missing O atom with 2 F atoms added, near the boundary of monoclinic HfO2(001) on amorphous SiO2, defect depth 2.5 Å from interface 1, host m-HfO2; HSE06 hybrid DFT (remark: one site in one model; this method missed its lab check); E(+1/0) − Ev, m-HfO2 1.05 eV